Cu<sub>8</sub>Mg<sub>4</sub>Ge<sub>4</sub>SbTe<sub>15</sub>(30-1) surface (Cm) by r2SCAN => specific surface energy 0.39 J/m²
gadolinium tritelluride (GdTe<sub>3</sub>) (Cmcm) by r2SCAN+rVV10 => elongation of the equilibrium crystal habit 1.05, equilibrium morphology flatness 2.87, proportion of the equilibrium particle surface occupied by the dominant facet type 54 %, area-weighted mean surface energy from the Wulff construction 0.36 J/m², formation energy of a 5 nm nanoparticle -0.986 eV atom⁻¹, sphericity (Wulff construction) 0.77